First-principles data

Task: estimate the DFT (LDA) result for Fe2CoPt2Ni3 (space group Pmmm) (remark: doubtful: it includes the strain energy of another functional's geometry).
Answer: E$_{form}$ -0.1 eV atom⁻¹

Q: What does DFT-r2SCAN give for LuInSc$_{2}$Tl$_{4}$Se$_{8}$ (space group C2/m) (P = 0.5 GPa)?
A: The unit-cell edge length a is 13.88 Å, the lattice parameter b is 8.009 Å, the c-axis length is 8.989 Å, the density is 7.093 g/cm³, the mean NN distance is 2.885 Å and the minimum first-shell distance around Se is 2.742 Å.